First-principles data

Fe<sub>3</sub>Si<sub>4</sub>O<sub>12</sub> (No. 1) was studied in r2SCAN+U+rVV10, where its ΔE<sub>f</sub> equals -2.52 eV per atom.
Al<sub>2</sub>Fe<sub>10</sub>Sm (No. 71) was studied in DFT (r2SCAN), where its ρ equals 7.14 g/cm3, its energy relative to competing phases equals 55 meV per atom and its density of states at the Fermi level equals 0.60 per eV per atom.
Within DFT (r2SCAN), PdFe<sub>2</sub>Mn (No. 119) is found to have a ρ of 8.46 g/cm3, an energy relative to competing phases of 253 meV per atom, an E<sub>coh</sub> of 4.18 eV per atom and a density of states at the Fermi level of 0.64 per eV per atom.
PdNi<sub>2</sub>Fe<sub>2</sub>As<sub>4</sub> (No. 11) was studied in r2SCAN+rVV10, where its ρ equals 8.39 g/cm3, its energy relative to competing phases equals 102 meV per atom, its E<sub>coh</sub> equals 4.20 eV per atom and its density of states at the Fermi level equals 0.47 per eV per atom.
SnZn<sub>3</sub>Se<sub>5</sub> (No. 194) was studied in r2SCAN+rVV10, where its average volume per atom equals 24.2 Å3/atom.
Within DFT (r2SCAN), CaAgCuCl4 (P21/c) is found to have a net magnetization of 0.00 Bohr magnetons per atom.
PtY<sub>2</sub>O<sub>5</sub> (No. 14) (spin polarisation off) was studied in DFT (r2SCAN), where its ρ equals 7.44 g/cm3 and its E<sub>coh</sub> equals 6.19 eV per atom.
Sn<sub>2</sub>Ti (No. 140) was studied in DFT (r2SCAN), where its ρ equals 6.78 g/cm3, its E<sub>coh</sub> equals 3.92 eV per atom and its density of states at the Fermi level equals 0.368 per eV per atom.
V<sub>2</sub>MgSe<sub>4</sub> (No. 164) was studied in r2SCAN+rVV10, where its average volume per atom equals 20.7 Å3/atom.
indium vanadate (No. 50) was studied in hybrid DFT (HSE06), where its calculated E<sub>g</sub>^dir equals 2.44 eV.
ordered Cs<sub>1.5</sub>Rb<sub>0.5</sub>PbSn (No. 73) was studied in r2SCAN+rVV10, where its average volume per atom equals 44.8 Å3/atom.
Within DFT (r2SCAN), IrSiO4 (P21) (remark: the magnetic order is undecided) is found to have a net magnetization of 0.01 Bohr magnetons per atom.